{"compound": "SiO2 on (001)-oriented Si", "system": "Si dangling bond (backed by three Si, a model of the Pb1 centre) with added O near the interface, 0.7 Å from interface 2 on the Si side", "method": "hybrid DFT (HSE06)", "remark": "one site in one model; the site was built around H, so may be tight; a lower structure may be missing; the passivant also bonds to other atoms; the defect moves or rebonds away from this site; not checked against measurements", "binding energy with respect to atomic O (positive = exothermic binding), q = +1 → +1 [eV]": 6.10, "binding energy referenced to a single O atom in vacuum (p-type limit with E_F at the Si VBM, positive for exothermic binding) [eV]": 5.96}